Simulation summary

initially clean Ru(0001) with 1.3 O atoms added per nm², recoil ejection of Ru from the surface, kick along the outward normal to Ru, 9 Ru-Ru and 1 Ru-O bonds to the surface, 1.09 Å below the highest atom, 0.76 nm² cell at 0 K, one trajectory at 9.393 eV recoil; r2SCAN molecular dynamics; sphere-integrated magnetic moment on the Ru after 13.97 fs 0.00 μ_B; sphere-integrated magnetic moment on the Ru after 25.96 fs 2.12 μ_B; sphere-integrated magnetic moment on the Ru after 41.66 fs 2.73 μ_B; sphere-integrated magnetic moment on the Ru after 59.2 fs 2.93 μ_B; sphere-integrated magnetic moment on the Ru after 77.2 fs 3.01 μ_B; sphere-integrated magnetic moment on the Ru after 101.2 fs 3.04 μ_B